Calculated properties

r2SCAN run on Y4CoB14 [P4/mnc] finished: electronic density of states at the Fermi level N(E_F) = 0.26 per eV per atom
r2SCAN run on SrIrAl4Si2 [P4/mmm] finished: formation energy from the elements = -0.61 eV atom⁻¹
r2SCAN run on Ba₂TmReO₆ [Fm3̄m, no. 225] finished: Ba-5d N(E_F) per eV per Ba atom = 0.085, Tm-5d N(E_F) per eV per Tm atom = 0.047, Re-5d N(E_F) per eV per Re atom = 2.26, O-2p N(E_F) per eV per O atom = 0.23
r2SCAN run on CrMn2As4 [C2/m] finished: shortest Mn–As distance = 2.45 Å, shortest Cr–As distance = 2.50 Å